Simulation summary

Calculations on the reaction Rh(MeCp)(chd)* + O* → Rh(cyclo[C(CH2)CHCHCHCH])(chd)* + OH* on Rh(211) precovered with 7.9 O per nm² (1.78 nm² cell, chd: 1,3-cyclohexadiene) with r²SCAN+rVV10//rev-vdW-DF2 (remark: the same calculation in rev-vdW-DF2 missed its lab check on clean surfaces' barriers; the layer rearranges into a higher form than its reference, and a lower one may exist; an adsorbate's ring lies on the surface, and has nearly left its metal; the slab's lower magnetic state isn't used) yield an activation energy relative to the separately adsorbed reactants of 0.79 eV. With rev-vdW-DF2, we obtain for the reaction Ir(EtCp)(cod)* + H* → Ir(cod)* + EtCpH* on Ir(211) (EtCpH: 1-ethylcyclopentadiene, cod: 1,5-cyclooctadiene) (remark: this method missed its lab check; an adsorbate's ring lies on the surface, and has nearly left its metal; the saddle is only one stage's, and another may be higher; the barrier may be far too high, as the path may not begin at the reactant's lowest pose; DFT didn't follow the whole path) an activation energy relative to the separately adsorbed reactants of 1.46 eV.